Q: What does r²SCAN give for the Al₂MgSc(211) surface (No. 123)?
A: The surface energy γ is 1.43 J/m2.

Q: What does r2SCANh give for Ga₅As₃S₃ (No. 25)?
A: The magnetization M is 0.00 μ_B/atom.

Q: What does harmonic phonons in HSE06 (as a correction to r2SCAN's) give for ZrPbBaPoO₆ (No. 15) (element: Zr)?
A: The lowest zone-center optical phonon frequency (HSE06, imaginary shown as negative) is -78 cm^-1, the highest Γ-point phonon frequency without LO-TO splitting (HSE06) is 728 cm^-1, the wavenumber of the softest cell-doubling phonon with the HSE06 hybrid functional (negative when imaginary) is -66 cm^-1, the HSE06 imaginary soft-mode frequency (most negative value, 0 if none) is -78 cm^-1 and the highest phonon wavenumber from the HSE06 hybrid functional is 728 cm^-1.

Q: What does TASK give for Al₂₀Li₄O₃₁ (No. 1)?
A: The calculated difference between the minimum direct gap and the fundamental gap with the TASK functional is 0.02 eV.